OH-terminated amorphous HfO₂ (6.7 OH nm⁻²), reaction Ge2H6 → Ge2H5* + H* (with the H going to the surface's O), 1.19 nm² supercell, gas pressure 10 Pa
functional: transition-state theory on optB88-vdW//r2SCAN+rVV10
remark: r2SCAN+rVV10 missed its lab check on sticking probabilities; one patch of a glass that a learned potential made; other bonds change too; the product can fall back, so it assumes a further step that takes 1 s; with estimated vibrations
log10 of the net rate per site in s⁻¹ at 150 °C, ignoring competing reactions: -11.1
log10 of the net rate per site in s⁻¹ at 250 °C, ignoring competing reactions: -11.5
log10 of the net rate per site in s⁻¹ at 350 °C, ignoring competing reactions: -11.7
log10 of the net rate per site in s⁻¹ at 450 °C, ignoring competing reactions: -11.9

OH-terminated amorphous SiO₂ (4.1 OH nm⁻²), reaction O-H* + Mo(MeCp)(CO)2(NO) → O-Mo(CO)2(NO)* + MeCpH (Mo(MeCp)(CO)2(NO) = dicarbonyl(methylcyclopentadienyl)(nitrosyl)molybdenum) at a full inhibitor layer of bis(dimethylamino)dimethylsilane (bound by SiMe2(NMe2)2 + H* → SiC4H12N* + C2H7N; 2.1 per nm²), 1.45 nm² supercell, gas pressure 10 Pa
functional: transition-state theory on HSE06-D3(BJ)//r2SCAN+rVV10
remark: not checked against measurements; from a constrained structure, not a true saddle; one patch of a glass that a learned potential made; the slab has a lower form; with estimated vibrations
log10 of the net rate per site in s⁻¹ at 150 °C, ignoring competing reactions: -16.0
log10 of the net rate per site in s⁻¹ at 250 °C, ignoring competing reactions: -13.2
log10 of the net rate per site in s⁻¹ at 350 °C, ignoring competing reactions: -11.2

bare TiN(100) surface, reaction C2H2N3* + H2 → triazole + H* at a full inhibitor layer of 1,2,4-triazole (bound by triazole → C2H2N3* + ½ H2; 5.6 per nm²), 1.78 nm² supercell, gas pressure 10 Pa
functional: transition-state theory on optB88-vdW//r2SCAN+rVV10
remark: r2SCAN+rVV10 missed its lab check on layers' densities and losses; a higher saddle may lie on the way; the loss may only thin the layer; the top comes before the co-reactant splits
log10 of the net rate per site in s⁻¹ at 150 °C, ignoring competing reactions: -16.5
log10 of the net rate per site in s⁻¹ at 250 °C, ignoring competing reactions: -11.8
log10 of the net rate per site in s⁻¹ at 350 °C, ignoring competing reactions: -8.7
log10 of the net rate per site in s⁻¹ at 450 °C, ignoring competing reactions: -6.4

O-precovered W(110) (θ = 0.5 ML, threefold hollows, 2×1 structure), reaction [C6H5N]H* + Ru(EtCp)2 → [C6H5N]Ru(EtCp)* + EtCpH (Ru(EtCp)2 = bis(ethylcyclopentadienyl)ruthenium) at a full inhibitor layer of aniline (bound by aniline → C6H6N* + ½ H2; 3.5 per nm²), 1.70 nm² supercell, gas pressure 10 Pa
functional: transition-state theory on rev-vdW-DF2//r2SCAN+rVV10
remark: not checked against measurements; from a constrained structure, not a true saddle; the final products' energy is unknown; with estimated vibrations
log10 of the net rate per site in s⁻¹ at 150 °C, ignoring competing reactions: -62.7
log10 of the net rate per site in s⁻¹ at 250 °C, ignoring competing reactions: -50.9
log10 of the net rate per site in s⁻¹ at 350 °C, ignoring competing reactions: -42.8